DFT results

With GGA-PBEsol, we obtain for Cr$_{4}$IrRh$_{3}$ (I4/mmm) (remark: doubtful: the cell and its end members may not have kept one structure) an energy of mixing from CrRh and CrIr in the P4/mmm structure of -3.979 meV/atom.